Calculated properties

* gas-phase dissociative ionization e⁻ + Ta(CH2SiMe3)Cl4 → TaCl4⁺ + CH2SiMe3 + 2 e⁻: r2SCAN-D4//ωB97X-D3(BJ) (remark: not checked against measurements) 0 K thermochemical threshold energy 9.52 eV
* Ge diffusion along the (11-22)[1-100] symmetric tilt grain boundary in hcp Ru: RPBE (remark: the same calculation in r2SCAN missed its lab check) relative energy of substitutional Ge, referenced to the most stable Ge state there 0.00 eV, energy of the Ge–vacancy pair on the Ru lattice sites above the Ge ground-state configuration there 1.74 eV